Simulation summary

PtBi2Te [Pnma] was studied in r2SCAN+rVV10, where its principal EFG component Vzz at the Pt site equals -8.90 ×10²¹ V/m² and its asymmetry parameter η of the Pt EFG tensor equals 0.58.

BaMgSb2 (barium magnesium antimonide) [P4/nmm] was studied in r2SCAN+rVV10, where its principal EFG component Vzz at the Ba site equals -0.43 ×10²¹ V/m², its asymmetry parameter η of the Ba EFG tensor equals 0.00, its abs(CQ) for Ba equals 2.44 MHz and its highest ν_NQR(Ba) equals 1.22 MHz.

Au2 La6 N1 P1 [P21/c] was studied in r2SCAN+rVV10, where its principal EFG component Vzz at the Au site equals 14.6 ×10²¹ V/m², its asymmetry parameter η of the Au EFG tensor equals 0.93, its abs(CQ) for Au equals 193 MHz and its highest ν_NQR(Au) equals 110 MHz.

Within DFT (r2SCAN), intermetallic Ti4Ir2Cu3 [P-3m1] is found to have a principal EFG component Vzz at the Ir site of 6.24 ×10²¹ V/m², an asymmetry parameter η of the Ir EFG tensor of 0.07, an abs(CQ) for Ir of 123 MHz and a highest ν_NQR(Ir) of 61.6 MHz.